Crystal & System & Functional & Remark & Result \\
\hline
amorphous InGaZnO$_4$ cooled from the melt at 3 K/ps & In atom (neighbours O at 2.07, 2.08, 2.15, 2.19 and 2.30 Å; nearest metal Ga at 3.04 Å; 4.04 Å from the defect) at an O vacancy (charge +1; the missing O was bonded to 1 In, 1 Ga and 1 Zn; nearest metals Ga at 1.9 Å, In at 2.1 Å, Zn at 2.2 Å, Ga at 3.6 Å and Ga at 3.7 Å) & r²SCAN & a learned potential made the glass; this form is never the stable one in HSE06 & N$_s$↑ − N$_s$↓ in the atom's PAW sphere 0.002 electrons; p-projected spin density integrated over the atomic PAW sphere 0.000 electrons; n$_d$↑ − n$_d$↓ in the atom's PAW sphere 0.000 electrons \\
amorphous indium zinc oxide with an atomic In:Zn ratio of 5:1 & In atom (neighbours O at 2.14, 2.17, 2.30 and 2.33 Å; nearest metal Zn at 2.86 Å; 2.98 Å from the defect) with the most spin in its sphere at an O vacancy (charge +1; the missing O was bonded to 3 In; nearest metals In at 2.3 Å, In at 2.4 Å, In at 2.8 Å, In at 3.0 Å and In at 3.2 Å) & HSE06 on r²SCAN geometries & a learned potential made the glass; it may ionize in a larger cell; this form is never the stable one in HSE06 & N$_s$↑ − N$_s$↓ in the atom's PAW sphere 0.157 electrons; p-projected spin density integrated over the atomic PAW sphere 0.057 electrons; n$_d$↑ − n$_d$↓ in the atom's PAW sphere 0.005 electrons \\
amorphous indium gallium oxide with an atomic In:Ga ratio of 1:5 & Ga atom (neighbours O at 1.84, 1.86, 1.86 and 1.90 Å; nearest metal Ga at 3.04 Å; 5.3 Å from the defect) at an O vacancy holding one H (charge 0; as H on metal; the missing O was bonded to 3 Ga; nearest metals Ga at 1.8 Å, Ga at 1.8 Å, Ga at 2.4 Å, Ga at 3.4 Å and Ga at 3.5 Å) & r²SCAN & a learned potential made the glass; this form is never the stable one in HSE06 & N$_s$↑ − N$_s$↓ in the atom's PAW sphere 0.005 electrons; p-projected spin density integrated over the atomic PAW sphere 0.006 electrons; n$_d$↑ − n$_d$↓ in the atom's PAW sphere 0.001 electrons \\
amorphous gallium zinc oxide with an atomic Ga:Zn ratio of 5:1 & Ga atom (neighbours O at 1.81, 1.85, 1.91 and 1.98 Å; nearest metal Zn at 2.95 Å; 2.09 Å from the defect) at an O vacancy (charge +1; the missing O was bonded to 2 Ga and 1 Zn; nearest metals Ga at 1.8 Å, Ga at 2.1 Å, Zn at 2.4 Å, Ga at 2.8 Å and Ga at 3.2 Å) & HSE06 on r²SCAN geometries & a learned potential made the glass; this form is never the stable one in HSE06 & N$_s$↑ − N$_s$↓ in the atom's PAW sphere 0.008 electrons; p-projected spin density integrated over the atomic PAW sphere 0.006 electrons; n$_d$↑ − n$_d$↓ in the atom's PAW sphere 0.004 electrons \\
amorphous indium gallium oxide with an atomic In:Ga ratio of 3:1 & In atom (neighbours O at 2.06, 2.08, 2.08 and 2.17 Å; nearest metal Ga at 3.15 Å; 2.14 Å from the defect) with the most spin in its sphere at an O vacancy (charge +1; the missing O was bonded to 3 In; nearest metals In at 2.1 Å, In at 2.3 Å, In at 2.4 Å, In at 2.8 Å and Ga at 3.7 Å) & HSE06 on r²SCAN geometries & a learned potential made the glass; it may ionize in a larger cell; this form is never the stable one in HSE06 & N$_s$↑ − N$_s$↓ in the atom's PAW sphere 0.047 electrons; p-projected spin density integrated over the atomic PAW sphere 0.032 electrons; n$_d$↑ − n$_d$↓ in the atom's PAW sphere 0.012 electrons \\
a-InGaZnO (In:Ga:Zn = 4:1:1) & In atom (neighbours O at 2.11, 2.12, 2.14, 2.19, 2.24 and 2.38 Å; nearest metal In at 3.13 Å; 4.39 Å from the defect) at an O vacancy holding one H (charge 0; as H on metal; the missing O was bonded to 3 In and 1 Zn; nearest metals In at 1.9 Å, Ga at 1.9 Å, In at 2.5 Å, In at 3.0 Å and Zn at 3.0 Å) & LAK on r²SCAN geometries & a learned potential made the glass; the structure isn't a minimum in HSE06; it may ionize in a larger cell; this form is never the stable one in HSE06 & N$_s$↑ − N$_s$↓ in the atom's PAW sphere 0.001 electrons; p-projected spin density integrated over the atomic PAW sphere 0.000 electrons; n$_d$↑ − n$_d$↓ in the atom's PAW sphere 0.000 electrons \\
a-InGaZnO (In:Ga:Zn = 5:1:3) & In atom (neighbours O at 2.01, 2.06, 2.23 and 2.25 Å; nearest metal Zn at 3.15 Å; 2.1 Å from the defect) at an O vacancy (charge +1; the missing O was bonded to 3 In and 1 Zn; nearest metals In at 1.9 Å, In at 2.1 Å, In at 2.7 Å, Zn at 2.7 Å and In at 3.6 Å) & r²SCAN & a learned potential made the glass; it may ionize in a larger cell; this form is never the stable one in HSE06 & N$_s$↑ − N$_s$↓ in the atom's PAW sphere 0.017 electrons; p-projected spin density integrated over the atomic PAW sphere 0.025 electrons; n$_d$↑ − n$_d$↓ in the atom's PAW sphere 0.012 electrons \\
amorphous indium zinc oxide with an atomic In:Zn ratio of 1:5 & O atom (neighbours Zn at 1.93 Å (which has 4 O), Zn at 2.01 Å (4 O), Zn at 2.10 Å (4 O), In at 2.19 Å (4 O); 3.07 Å from the defect) at an O vacancy (charge +1; the missing O was bonded to 3 In; nearest metals In at 1.9 Å, In at 2.2 Å, In at 2.9 Å, Zn at 3.1 Å and Zn at 3.2 Å) & HSE06 on r²SCAN geometries & a learned potential made the glass; it may ionize in a larger cell; this form is never the stable one in HSE06 & N$_s$↑ − N$_s$↓ in the atom's PAW sphere 0.011 electrons; p-projected spin density integrated over the atomic PAW sphere 0.084 electrons \\